First-principles data

DFT-PBEsol run on In2BrCl in P4/mmm, 1 + 1 superlattice (remark: doubtful) finished: mean electronic relative permittivity = 6.839, long-wavelength refractive index (mean over directions) = 2.615
DFT-PBEsol run on sodium lithium tantalum oxide (NaLiTa2O6) in R3, 1 + 1 superlattice finished: mean electronic relative permittivity = 5.021, long-wavelength refractive index (mean over directions) = 2.241, birefringence (extraordinary less ordinary index) = 0.003
AM05 run on rock-salt potassium bromide finished: mean electronic relative permittivity = 2.505, long-wavelength refractive index (mean over directions) = 1.583, birefringence (extraordinary less ordinary index) = 0.000 [observed: electronic permittivity 2.33 (NaCl type), refractive index 1.539 (at 1701.2 nm, 295.15 K)]
DFT-PBEsol run on Cs3Rb3TeSe5 in P31m, 1 + 1 superlattice (remark: doubtful) finished: mean electronic relative permittivity = 4.209, long-wavelength refractive index (mean over directions) = 2.052
AK13 run on Mg2SnSiN4 in Pm, 2 + 2 superlattice finished: mean electronic relative permittivity = 4.622, long-wavelength refractive index (mean over directions) = 2.150
EV93 run on CuAgC4N6 in C2/m, 1 + 1 superlattice finished: mean electronic relative permittivity = 3.520, long-wavelength refractive index (mean over directions) = 1.876
DFT-PBEsol run on SnGeS4 in P2221, 2 + 2 superlattice finished: mean electronic relative permittivity = 6.009, long-wavelength refractive index (mean over directions) = 2.451
DFT (LDA) run on RbKCu2C4 in P-4m2, 1 + 1 superlattice (remark: doubtful: it relaxed to a cell whose proportions differ from the given one's by over 8%) finished: mean electronic relative permittivity = 4.286, onset of strong absorption (10 per μm) = 2.096 eV, reflectance at 589 nm = 24.91 %, refractive index at 589 nm = 2.900, extinction coefficient at 589 nm = 0.490, refractive index at 193 nm = 1.591
DFT-PBEsol run on RbCsKCu3P2 in R3m, 1 + 1 superlattice finished: mean electronic relative permittivity = 7.308, long-wavelength refractive index (mean over directions) = 2.703
DFT-PBEsol run on NaLiB2C2 in P-6m2, 2 + 2 superlattice (remark: doubtful) finished: mean electronic relative permittivity = 9.920, long-wavelength refractive index (mean over directions) = 3.150
DFT-PBEsol run on SrAsH in R3m finished: mean electronic relative permittivity = 8.085, long-wavelength refractive index (mean over directions) = 2.843
DFT-PBEsol run on Li2Lu2Pd2SiGe in P3m1, 3 + 3 superlattice (remark: doubtful) finished: mean electronic relative permittivity = 21.03, long-wavelength refractive index (mean over directions) = 4.586